GdLuSb₂ in R-3m by r²SCAN+rVV10 -> nearest neighbours (Lu–Sb) 3.04 Å, nearest neighbours (Gd–Sb) 3.10 Å
KH2ICl8 in P-1 by r²SCAN+rVV10 -> nearest neighbours (H–Cl) 1.30 Å, nearest neighbours (I–Cl) 2.49 Å, nearest neighbours (K–Cl) 3.12 Å
Ca₂Zn₅Al₃ in Ibam by r2SCAN meta-GGA -> nearest neighbours (Zn–Al) 2.50 Å, nearest neighbours (Zn–Zn) 2.54 Å, nearest neighbours (Ca–Zn) 3.19 Å
AcNpPO₂ in Cmcm by r2SCAN meta-GGA -> nearest neighbours (Np–O) 2.08 Å, nearest neighbours (Ac–O) 2.65 Å, nearest neighbours (Np–P) 2.84 Å
CsPdGaF₆ in P312 by r2SCAN meta-GGA -> nearest neighbours (Ga–F) 1.90 Å, nearest neighbours (Pd–F) 2.19 Å, nearest neighbours (Cs–F) 2.98 Å
C₁₆H₁₈O₂S in P2₁ by r²SCAN+rVV10 -> nearest neighbours (C–H) 1.08 Å, nearest neighbours (C–O) 1.36 Å, nearest neighbours (C–C) 1.38 Å, nearest neighbours (C–S) 1.77 Å
NpFe2Ge2 in C2/m by r2SCAN meta-GGA -> nearest neighbours (Fe–Ge) 2.46 Å, nearest neighbours (Np–Ge) 3.08 Å
SrNiPaS₃ in Cmcm by r2SCAN meta-GGA -> nearest neighbours (Ni–S) 2.28 Å, nearest neighbours (Pa–S) 2.72 Å, nearest neighbours (Sr–S) 3.00 Å
TaAlGe in Fdd2 by r2SCAN meta-GGA -> nearest neighbours (Al–Ge) 2.65 Å, nearest neighbours (Ta–Ge) 2.66 Å
K2Hf(AsO4)2 in P-3 by r2SCAN meta-GGA -> nearest neighbours (As–O) 1.66 Å, nearest neighbours (Hf–O) 2.07 Å, nearest neighbours (K–O) 2.60 Å
Sr₂Ga₅Al₃ in Ibam by r2SCAN meta-GGA -> nearest neighbours (Ga–Al) 2.55 Å, nearest neighbours (Ga–Ga) 2.63 Å, nearest neighbours (Sr–Ga) 3.34 Å
DyCr4Al8 in I4/mmm by r2SCAN meta-GGA -> nearest neighbours (Cr–Cr) 2.59 Å, nearest neighbours (Cr–Al) 2.61 Å, nearest neighbours (Al–Al) 2.73 Å, nearest neighbours (Dy–Al) 3.14 Å
Y5GaAl4 in P4/mmm by r2SCAN meta-GGA -> nearest neighbours (Y–Ga) 3.09 Å, nearest neighbours (Y–Al) 3.12 Å
Ra2PuN3 in Cmcm by r2SCAN meta-GGA -> nearest neighbours (Pu–N) 1.95 Å, nearest neighbours (Ra–N) 2.94 Å
FeNiSi in Pnma by r2SCAN meta-GGA -> nearest neighbours (Ni–Si) 2.25 Å, nearest neighbours (Fe–Si) 2.40 Å
HoPtGe₂ in Immm by r2SCAN meta-GGA -> nearest neighbours (Ge–Ge) 2.37 Å, nearest neighbours (Pt–Ge) 2.47 Å, nearest neighbours (Ho–Ge) 2.98 Å
Sn3SbTe4 in I4/mmm by r²SCAN+rVV10 -> nearest neighbours (Sb–Te) 3.12 Å, nearest neighbours (Sn–Te) 3.14 Å
Mg₂Fe₃Sn in R-3m by r2SCAN meta-GGA -> nearest neighbours (Fe–Fe) 2.58 Å, nearest neighbours (Fe–Sn) 2.62 Å, nearest neighbours (Mg–Fe) 3.00 Å
monoclinic manganese thiogallate by r2SCAN meta-GGA -> nearest neighbours (Ga–S) 2.20 Å, nearest neighbours (Mn–S) 2.51 Å
Sc₂PdGe₂ in P4/mbm by r2SCAN meta-GGA -> nearest neighbours (Pd–Ge) 2.55 Å, nearest neighbours (Sc–Ge) 2.74 Å
Pd₁₃Bi₃ in Amm2 by r2SCAN meta-GGA -> nearest neighbours (Pd–Bi) 2.69 Å, nearest neighbours (Pd–Pd) 2.75 Å
AlBC in P-6m2 by r2SCAN meta-GGA -> nearest neighbours (B–C) 1.58 Å, nearest neighbours (Al–C) 2.20 Å
Ba₈Rh₃Ag in R-3m by r²SCAN+rVV10 -> nearest neighbours (Ba–Rh) 3.03 Å, nearest neighbours (Ba–Ag) 3.26 Å
CuInI₄ in I-4 by r²SCAN+rVV10 -> nearest neighbours (Cu–I) 2.60 Å, nearest neighbours (In–I) 2.75 Å